Calculated properties

(0001)-oriented Ga2 Na1 Pt1 surface (No. 166) | r²SCAN+rVV10 | γ_surf 0.20 J m⁻²
As8 Bi14 S12 Sn1 Tc1 (No. 6) | r²SCAN | ρ 7.09 g/cm3 | formation energy with respect to competing phases 104 meV per atom | atomization energy per atom 2.95 eV/atom
(10-10)-oriented La1 N3 Zn3 surface (No. 194) | r²SCAN | γ_surf 0.93 J m⁻²
In16 Pb1 S16 Se7 (No. 5) | HSE06 | computed band gap 1.94 eV